Relaxed structures from a DFT study of Mg on Al's site next to S on N's site in AlN (P63mc)

They can include metastable forms, forms that only their symmetry keeps from distorting, and reference structures, such as a clean host or a free molecule. Many lattices were held, and may come from another functional. Learned potentials proposed many of the starting structures, and made any amorphous part.

A supercell with the defect (79 Al, 1 Mg, 79 N and 1 S atoms, charge +1, net moment 1 μB), relaxed in HSE06:
160
Lattice="-12.4285 0 0 6.2142 -5.3817 9.9579 -1.5536 13.4542 0" pbc="T T T"
Al -6.211 1.804 0.003
Al -3.103 1.795 0
Al -7.752 4.501 0.004
Al -4.662 4.481 0.009
Al -1.567 4.497 0.001
Al -12.439 7.169 0.002
Al -9.311 7.152 0.002
Al -6.209 7.176 0.006
Al -3.126 7.158 0.006
Al -10.863 9.775 0.025
Al -7.761 9.86 0.004
Al -9.25 12.594 0.032
Al -6.211 12.566 0
S -10.83 -0.92 1.77
N -7.707 -0.898 1.916
N -4.657 -0.886 1.894
N -1.594 -0.9 1.895
N -9.288 1.849 1.899
N -6.213 1.792 1.901
N -3.105 1.794 1.901
N -0.02 1.842 1.898
N -10.877 4.489 1.899
N -7.746 4.5 1.906
N -4.663 4.48 1.913
N -1.569 4.499 1.9
N -9.308 7.148 1.903
N -6.209 7.177 1.913
N -3.127 7.15 1.911
N -0.004 7.174 1.902
N -10.841 9.806 1.91
N -1.583 9.81 1.897
N -7.762 9.864 1.91
N -4.667 9.866 1.908
Al -7.761 0.911 2.505
Al -4.657 0.905 2.491
Al -1.554 0.901 2.488
Al -9.301 3.636 2.486
Al -6.21 3.582 2.488
Al -3.107 3.586 2.488
Al -0.022 3.631 2.489
Al -10.879 6.278 2.486
Al -7.751 6.278 2.503
Al -4.672 6.266 2.507
Al -1.561 6.281 2.489
Al -9.288 8.918 2.496
Al -3.135 8.928 2.485
Al -6.21 8.963 2.501
Al -0.007 8.956 2.503
Al -7.716 11.659 2.502
Al -4.691 11.664 2.488
Al -10.867 1.156 2.562
Al -10.629 11.514 2.599
Al -1.766 11.525 2.561
N -9.29 -1.813 4.435
N -6.208 -1.786 4.391
N -3.107 -1.785 4.384
N -0.017 -1.807 4.411
N -7.771 0.898 4.399
N -4.66 0.897 4.392
N -1.548 0.898 4.389
N 1.554 0.92 4.411
N -9.327 3.591 4.383
N -6.215 3.578 4.384
N -3.103 3.584 4.389
N -0.003 3.594 4.39
N -7.766 6.281 4.412
N -4.673 6.279 4.428
N -1.555 6.279 4.389
N 1.546 6.278 4.382
N -9.323 8.968 4.383
N -6.215 8.97 4.411
N -3.105 8.969 4.382
N 0 8.972 4.399
Al -7.747 -0.885 5.015
Al -4.656 -0.892 4.989
Al -1.565 -0.885 4.999
Al 1.557 -0.898 4.968
Al -9.31 1.807 5.003
Al -6.211 1.79 4.985
Al -3.106 1.791 4.978
Al -0.014 1.807 5
Al -7.768 4.47 4.966
Al -4.662 4.462 4.96
Al -1.556 4.486 4.98
Al 1.551 4.488 4.98
Al -9.337 7.175 4.967
Al -6.227 7.183 5.008
Al -3.099 7.18 4.962
Al -0.002 7.172 4.979
Al -1.555 9.849 5.005
Al 1.555 9.842 5.016
Al -7.779 9.876 4.971
Al -4.65 9.878 4.965
N -3.08 -3.561 6.849
N -7.777 4.447 6.85
N -9.357 7.188 6.849
N -6.245 -3.562 6.851
N 0 -3.59 6.893
N 3.102 -3.591 6.9
N -7.771 -0.886 6.896
N -4.66 -0.896 6.885
N -1.547 -0.887 6.886
N 1.552 -0.899 6.866
N -6.215 1.789 6.884
N -3.105 1.787 6.879
N -0.001 1.799 6.888
N 3.102 1.788 6.889
N -4.661 4.459 6.864
N -1.557 4.485 6.881
N 1.55 4.485 6.88
N -3.095 7.186 6.865
N -0.008 7.178 6.877
N -6.232 7.186 6.968
Al -4.632 6.256 7.331
Al -7.86 6.227 7.417
Al -6.216 9.078 7.419
Al -6.221 -1.779 7.479
Al -3.098 -1.776 7.477
Al 0.003 -1.79 7.471
Al 3.103 -1.791 7.474
Al -7.772 0.903 7.482
Al -4.66 0.898 7.473
Al -1.55 0.901 7.477
Al 1.549 0.892 7.472
Al -6.224 3.578 7.466
Al -3.099 3.574 7.464
Al 0 3.59 7.475
Al 3.094 3.576 7.477
Al -1.548 6.276 7.463
Al 1.538 6.279 7.468
Al -3.11 8.98 7.471
Al -0.002 8.967 7.481
Al 3.106 8.97 7.473
N -4.653 -4.28 9.268
N -7.935 6.172 9.267
N -4.443 6.15 9.282
N -1.559 -4.479 9.377
N 1.55 -4.482 9.376
N 4.668 -4.487 9.374
N -6.232 -1.755 9.372
N 0.003 -1.792 9.371
N 3.102 -1.792 9.373
N -3.086 -1.749 9.372
N -4.663 0.908 9.373
N -1.542 0.905 9.372
N 1.543 0.884 9.371
N 4.65 0.907 9.377
N -6.221 3.589 9.372
N -3.091 3.567 9.367
N -0.003 3.586 9.374
N 3.078 3.553 9.374
N -1.545 6.273 9.364
N 1.52 6.275 9.365
Mg -6.27 7.213 9.379
Al -6.21 -3.552 9.941
Al -3.111 -3.543 9.944
Al 4.623 4.466 9.942
Al 3.087 7.159 9.938
Al -4.663 -0.889 9.953
Al 1.547 4.483 9.956
